First-principles data

We ran r²SCAN on monoclinic Nb2Zr2C3(31-1) in C2/m, #12 and found that its vacuum work function is 3.77 eV.